First-principles data

## Ti₄CdC₂P [P6̄m2]
GGA-PBEsol results
density of states within about 0.2 eV of the Fermi level: 0.645 states/eV per atom
shear modulus (Hill average): 76.87 GPa
Young's modulus (Hill average): 196.6 GPa
elastic constant C11: 267.6 GPa
elastic constant C12: 95.99 GPa
elastic constant C13: 86.55 GPa